{"compound": "Sc in place of one Ni atom 1.4 Å below the Al-terminated NiAl(100) surface", "method": "rev-vdW-DF2", "remark": "metastable, as a structure with a displaced host atom lies lower", "height of Sc above the clean surface's top atoms [Å]": -0.88, "displacement of Sc from the lattice site [Å]": 0.48, "distance from Sc to the nearest Al [Å]": 2.78, "distance from Sc to the nearest Ni [Å]": 2.80, "Bader charge of Sc [e]": 1.19, "largest displacement of a host atom [Å]": 0.59}